First-principles data

We ran HSEsol on Sn₃CoRe₂ [Cmmm] and found that its DOS within ~0.2 eV of EF is 0.380 states/eV per atom.
When Ga₃BP₃Sb [Amm2] is calculated with HSE06, the computed band gap is 1.55 eV.
We ran r2SCAN on Al₃InN₄ [P3m1] (at 8 GPa) and found that its dilatation ΔV/V is -3.863 %.
We ran r2SCAN on CuCsTe [P6₃/mmc] and found that its lowest zone-centre optic mode frequency (negative when imaginary) is 44.33 cm⁻¹, its average lattice thermal conductivity at 300 K is 2.019 W m-1 K-1, its phonon thermal conductivity perpendicular to the c-axis at 300 K is 2.378 W m-1 K-1, its lattice thermal conductivity κL along c at 300 K is 1.301 W m-1 K-1 and its mean κ_lat of the monoisotopic crystal at T = 300 K is 2.030 W m-1 K-1.
We ran HSE06 on NbNi₂PO₇ [Cm] (remark: not the ground state) and found that its cell volume per atom is 11.9 A^3/atom.
We ran r2SCAN on CuPdRuNb [Pmmm] and found that its cell volume per atom is 14.3 A^3/atom.
When ZnGaTa₄C₂ [P6̄m2] is calculated with PET-OMat-S (machine-learned potential), the lowest zone-centre optic mode frequency (negative when imaginary) is 52.62 cm⁻¹.
We ran BLYP on MgIn2Se4 [P-42m] and found that its computed band gap is 0.86 eV.
When Zr2NbVN4 [P3m1] is calculated with LDA (remark: doubtful: the average over energy may be far from the value at the Fermi level itself, and can even change the other way), the DOS within ~0.2 eV of EF is 0.418 states/eV per atom.
We ran PET-OMAD-S (machine-learned potential) on In₂BeSiN₄ [I4̄2m] and found that its lowest zone-centre optic mode frequency (negative when imaginary) is 152.7 cm⁻¹, its average lattice thermal conductivity at 300 K is 26.41 W m-1 K-1, its phonon thermal conductivity perpendicular to the c-axis at 300 K is 26.00 W m-1 K-1, its lattice thermal conductivity κL along c at 300 K is 27.22 W m-1 K-1 and its mean κ_lat of the monoisotopic crystal at T = 300 K is 26.55 W m-1 K-1.
We ran HSE06 on KB3S5 [P1] (+2.4% uniaxial strain along [010], other dimensions held) and found that its computed band gap is 3.65 eV.
We ran EV93 on Ga₃BP₄ [P4̄m2] and found that its computed minimum direct energy gap is 0.935 eV.
When CaO (burnt lime) [P6₃/mmc] ((0001) biaxial strain, ε∥ = +1.5%, ε⊥ = 0) is calculated with r²SCAN+D4, the strain-induced change in total energy is 5.368 meV/atom and the mean in-plane stress (negative in compression) is 4.078 GPa.
When Sr₂OI₂ [Ibam] ((100) biaxial strain, ε∥ = +2%, ε⊥ = 0) is calculated with HSEsol+SOC, the computed minimum direct energy gap is 3.928 eV.
We ran rev-vdW-DF2 on SnTaV₂ [Cmcm] ((001) biaxial strain, ε = -1.5%) and found that its DOS within ~0.2 eV of EF is 0.901 states/eV per atom.
We ran r2SCAN on L21 GaMnFe₂ [Fm3̄m] (remark: not the ground state) and found that its D_calc is 7.895 g/cm3, its average nearest-neighbor distance is 2.527 Å, its length of lattice vector a is 5.837 Å and its mean bond length between the Fe site and its 8 nearest neighbours is 2.527 Å.